Computed values

With r2SCAN+rVV10, we obtain for tetragonal GaSn₂Sb (#122) a 400–700 nm absorption cross section per volume of a sphere in water in the small-particle limit of 9.1 μm²/μm³ and a 700–1350 nm absorption cross section per volume of a sphere in water in the small-particle limit of 3.0 μm²/μm³.

Calculations on SrPd4Si4 (P42/nmc) with DFT (r2SCAN) yield an average interband contribution to Im(ε) in the 800–2500 nm range of 31.